DFT results

formula, case, theory, remark, result
2H-MoSe2 (P63/mmc) with As on 6.25% of the Se sites (2.0×10²¹ cm⁻³), "bulk layered crystal, periodic array of neutral dopants, at the undoped r2SCAN+rVV10 lattice, no spin-orbit coupling", TASK on r2SCAN+rVV10 geometries, not checked against measurements; the sampled k-points may miss some valleys, Fermi energy measured down from the top of the valence band in the dopant-free host with as many holes and a uniform neutralizing background 0.479 eV
bulk InAs (F-43m) in which 1.56% of the indium sites are occupied by beryllium (impurity density 2.8×10²⁰ cm⁻³), "periodic doping, neutral charge state, lattice vectors held at pristine r2SCAN+rVV10 values, SOC off", r2SCAN, not checked against measurements, distance of E_F below the VB edge 0.112 eV; E_CBM − E_F 0.259 eV
heavily doped Si (Fd-3m) with B substituting for 0.463% of the host atoms (2.3×10²⁰ cm⁻³), "periodic charge-neutral doping, pristine r2SCAN lattice constants, SOC not included", LAK on r2SCAN geometries, not checked against measurements, distance of E_F below the VB edge 0.115 eV; E_CBM − E_F 1.242 eV
"3C-SiC:B (F-43m, 0.926% of Si sites, [B] = 4.5×10²⁰ cm⁻³)", "periodic charge-neutral doping, pristine r2SCAN lattice constants, SOC not included", TASK on r2SCAN geometries, not checked against measurements, "Fermi level depth below the valence band maximum (undoped host, rigid-band approximation, same hole concentration) 0.068 eV; electronic density of states at E_F from the undoped band structure, held rigid with the same number of valence band holes 9.1e+21 per eV per cm³"
bulk InP (F-43m) in which 3.12% of the indium sites are occupied by magnesium (impurity density 6.1×10²⁰ cm⁻³), "periodic doping, neutral charge state, lattice vectors held at pristine r2SCAN+rVV10 values, SOC off", HSE06 on r2SCAN geometries, not checked against measurements, distance of E_F below the VB edge 0.178 eV; E_CBM − E_F 1.601 eV
2H-MoS2 (P63/mmc) substitutionally doped with phosphorus to 7.7×10²⁰ cm⁻³ (2.08% of the sulfur sites), "layered bulk, neutral dopants in a periodic supercell, undoped r2SCAN+rVV10 lattice parameters, without SOC", HSE06 on r2SCAN+rVV10 geometries, not checked against measurements, distance of E_F below the VB edge 0.392 eV; E_CBM − E_F 1.733 eV
heavily doped Ge (Fd-3m) with Tl substituting for 0.781% of the host atoms (3.4×10²⁰ cm⁻³), "periodic dopants in the neutral charge state, undoped r2SCAN lattice vectors, spin-orbit effects omitted, bottom of the conduction band taken at L", LAK on r2SCAN geometries, not checked against measurements, distance of E_F below the VB edge 0.198 eV; E_CBM − E_F 0.855 eV
2H-WS2 (P63/mmc) substitutionally doped with arsenic to 5.7×10²⁰ cm⁻³ (1.56% of the sulfur sites), "layered bulk, neutral dopants in a periodic supercell, undoped r2SCAN+rVV10 lattice parameters, without SOC", r2SCAN on r2SCAN+rVV10 geometries, not checked against measurements, Fermi energy measured down from the top of the valence band in the dopant-free host with as many holes and a uniform neutralizing background 0.356 eV
indium-doped 4H-SiC (P6_3mc) containing 1.0×10²¹ cm⁻³ of substitutional In_Si (2.08% of that sublattice), "neutral dopant in a periodic supercell, hexagonal site with 4 C neighbors, undoped r2SCAN lattice parameters, 3m site symmetry, without SOC", LAK on r2SCAN geometries, "not checked against measurements; another form is close in energy, and other methods may prefer it", "Fermi level depth below the valence band maximum (undoped host, rigid-band approximation, same hole concentration) 0.165 eV; electronic density of states at E_F from the undoped band structure, held rigid with the same number of valence band holes 9.2e+21 per eV per cm³"
4H-SiC (P63mc) with B on 1.56% of the Si sites (7.6×10²⁰ cm⁻³), "periodic array of neutral dopants, site beside 4 C (hexagonal), at the undoped r2SCAN lattice, site symmetry 3m, no spin-orbit coupling", TASK on r2SCAN geometries, "not checked against measurements; another form is close in energy, and other methods may prefer it", "Fermi level depth below the valence band maximum (undoped host, rigid-band approximation, same hole concentration) 0.138 eV; electronic density of states at E_F from the undoped band structure, held rigid with the same number of valence band holes 8.1e+21 per eV per cm³"
InAs (F-43m) with 6.25% of the As atoms replaced by Si (1.1×10²¹ cm⁻³), "periodic doping, neutral charge state, lattice vectors held at pristine r2SCAN+rVV10 values, SOC off", HSE06 on r2SCAN geometries, not checked against measurements, "Fermi level depth below the valence band maximum (undoped host, rigid-band approximation, same hole concentration) 0.295 eV; electronic density of states at E_F from the undoped band structure, held rigid with the same number of valence band holes 6e+21 per eV per cm³"
2H-WSe2 (P63/mmc) substitutionally doped with tantalum to 3.2×10²⁰ cm⁻³ (2% of the tungsten sites), "layered bulk, neutral dopants in a periodic supercell, undoped r2SCAN+rVV10 lattice parameters, without SOC", r2SCAN on r2SCAN+rVV10 geometries, not checked against measurements, "Fermi level depth below the valence band maximum (undoped host, rigid-band approximation, same hole concentration) 0.200 eV; electronic density of states at E_F from the undoped band structure, held rigid with the same number of valence band holes 2.5e+21 per eV per cm³"
heavily doped Ge (Fd-3m) with B substituting for 1.56% of the host atoms (6.8×10²⁰ cm⁻³), "periodic dopants in the neutral charge state, undoped r2SCAN lattice vectors, spin-orbit effects omitted, bottom of the conduction band taken at L", LAK on r2SCAN geometries, not checked against measurements, distance of E_F below the VB edge 0.316 eV; E_CBM − E_F 1.037 eV
bulk SiGe (F-43m) in which 3.7% of the silicon sites are occupied by gallium (impurity density 8.7×10²⁰ cm⁻³), "periodically doped ordered alloy, neutral impurities, r2SCAN cell parameters from before doping, excluding SOC", LAK on r2SCAN geometries, not checked against measurements, Fermi energy measured down from the top of the valence band in the dopant-free host with as many holes and a uniform neutralizing background 0.320 eV
4H-SiC (P63mc) doped with 7.6×10²⁰ cm⁻³ Ga (1.56% of the Si sublattice), "neutral dopant in a periodic supercell, hexagonal site with 4 C neighbors, undoped r2SCAN lattice parameters, 3m site symmetry, without SOC", LAK on r2SCAN geometries, "not checked against measurements; another form is close in energy, and other methods may prefer it", "Fermi level depth below the valence band maximum (undoped host, rigid-band approximation, same hole concentration) 0.137 eV; electronic density of states at E_F from the undoped band structure, held rigid with the same number of valence band holes 8.4e+21 per eV per cm³"
bulk GaAs (F-43m) in which 1.56% of the gallium sites are occupied by magnesium (impurity density 3.4×10²⁰ cm⁻³), "periodic charge-neutral doping, pristine r2SCAN lattice constants, SOC not included", TASK on r2SCAN geometries, not checked against measurements, distance of E_F below the VB edge 0.144 eV; E_CBM − E_F 1.687 eV
bulk SiGe (F-43m) in which 0.926% of the germanium sites are occupied by indium (impurity density 2.2×10²⁰ cm⁻³), "periodically doped ordered alloy, neutral impurities, r2SCAN cell parameters from before doping, excluding SOC", TASK on r2SCAN geometries, not checked against measurements, distance of E_F below the VB edge 0.141 eV; E_CBM − E_F 1.194 eV
bulk GaAs (F-43m) in which 3.7% of the gallium sites are occupied by beryllium (impurity density 8.1×10²⁰ cm⁻³), "periodic charge-neutral doping, pristine r2SCAN lattice constants, SOC not included", HSE06 on r2SCAN geometries, not checked against measurements, distance of E_F below the VB edge 0.260 eV; E_CBM − E_F 1.569 eV
4H-SiC (P63mc) with Ga on 0.781% of the Si sites (3.8×10²⁰ cm⁻³), "periodic array of neutral dopants, site beside 4 C (hexagonal), at the undoped r2SCAN lattice, site symmetry 3m, no spin-orbit coupling", r2SCAN, "not checked against measurements; another form is close in energy, and other methods may prefer it", Fermi energy measured down from the top of the valence band in the dopant-free host with as many holes and a uniform neutralizing background 0.085 eV
"2H-WSe2:V (P63/mmc, [V] = 5.0×10²⁰ cm⁻³, 3.12% of W sites)", "layered bulk, neutral dopants in a periodic supercell, undoped r2SCAN+rVV10 lattice parameters, without SOC", TASK on r2SCAN+rVV10 geometries, not checked against measurements; the sampled k-points may miss some valleys, distance of E_F below the VB edge 0.220 eV; E_CBM − E_F 1.561 eV
InAs (F-43m) with Mg on 6.25% of the In sites (1.1×10²¹ cm⁻³), "periodic array of neutral dopants, at the undoped r2SCAN+rVV10 lattice, no spin-orbit coupling", LAK on r2SCAN geometries, not checked against measurements, Fermi energy measured down from the top of the valence band in the dopant-free host with as many holes and a uniform neutralizing background 0.271 eV
GaN (P63mc) with Zn on 2.78% of the Ga sites (1.2×10²¹ cm⁻³), "periodic array of neutral dopants, at the undoped r2SCAN lattice, no spin-orbit coupling", LAK on r2SCAN geometries, not checked against measurements, "Fermi level depth below the valence band maximum (undoped host, rigid-band approximation, same hole concentration) 0.159 eV; electronic density of states at E_F from the undoped band structure, held rigid with the same number of valence band holes 1.2e+22 per eV per cm³"
Si3Ge (P-4m2) with Ga on 6.25% of the Ge sites (7.5×10²⁰ cm⁻³), "ordered alloy, periodic array of neutral dopants, at the undoped r2SCAN lattice, no spin-orbit coupling", TASK on r2SCAN geometries, not checked against measurements, "Fermi level depth below the valence band maximum (undoped host, rigid-band approximation, same hole concentration) 0.318 eV; electronic density of states at E_F from the undoped band structure, held rigid with the same number of valence band holes 4e+21 per eV per cm³"
bulk InAs (F-43m) in which 3.12% of the indium sites are occupied by zinc (impurity density 5.6×10²⁰ cm⁻³), "periodic doping, neutral charge state, lattice vectors held at pristine r2SCAN+rVV10 values, SOC off", TASK on r2SCAN geometries, not checked against measurements, Fermi energy measured down from the top of the valence band in the dopant-free host with as many holes and a uniform neutralizing background 0.187 eV